Within CHGNet 0.3.0 (machine-learned potential), La₂NiTiO₆ (space group R3̄) (remark: not the ground state) is found to have a C44 of 52.15 GPa, an isotropic Poisson ratio (VRH) of 0.339, a longitudinal wave velocity of the polycrystalline aggregate of 5.921 km/s, a polycrystalline transverse sound velocity of 2.920 km/s and a θD from the mean sound velocity of 422.4 K.

Ba₂Zn₇Ga (space group P4̄m2) was studied in PET-OMat-S (machine-learned potential), where its C44 equals 19.77 GPa, its isotropic Poisson ratio (VRH) equals 0.345, its longitudinal wave velocity of the polycrystalline aggregate equals 3.117 km/s, its polycrystalline transverse sound velocity equals 1.517 km/s and its θD from the mean sound velocity equals 178.9 K.